Compound & Space group & Case & Theory & Result & experiment \\
\hline
Si & P2$_{1}$/m & at 4 gigapascals & r2SCAN0 & calculated electronic band gap 1.54 eV & Si (crystalline, Fd-3m) at ambient pressure: band gap 1.1 eV \\
ordered PbSnSe$_{0.5}$Te$_{1.5}$ & R3m & (0001) biaxial strain, ε = -1% & r2SCAN+SOC & strain energy per atom 1.286 meV atom⁻¹; mean biaxial stress (tension positive) -0.643 GPa & - \\
B2 AuMg & Pm-3m & +2.25% (001) biaxial strain, out-of-plane dimension fixed & HSE12+SOC & lowest q = 0 optical phonon frequency ν$_{opt}$ (minus sign if imaginary) 180.3 1/cm & - \\
Sb$_{2}$ScAlO$_{6}$ & R3m & - & r²SCAN & cell volume per atom 13.0 Å^3/atom & - \\